Crystal; Symmetry; Functional; Remark; Electronic thermal conductivity κe at 300 K estimated using the Wiedemann-Franz law [W m⁻¹ K⁻¹]; Debye average elastic wave velocity (vm) [km/s]; Maximum sound velocity over all directions [km/s]; Minimum sound velocity over all directions [km/s]; Acoustic impedance Z (polycrystal) [MRayl]; Cahill minimum thermal conductivity κ_min at 300 K [W m⁻¹ K⁻¹]
Ca-Cu-Zn-Al compound Ca2Cu3Zn8Al6; R-3m, no. 166; r²SCAN; metallic, and in good metals electrons carry most of the heat; 50.00; 3.73; 5.76; 3.23; 29.9; 0.96